{"formula": "C6H16CdN2O11", "sg": "C2/c", "xc": "r²SCAN+rVV10", "number of electrons in occupied 2p states per C atom": 2.2, "occupied C 2p band centre relative to the VBM [eV]": -5.35, "number of electrons in occupied 2p states per O atom": 4.9, "occupied O 2p band centre relative to the VBM [eV]": -3.21}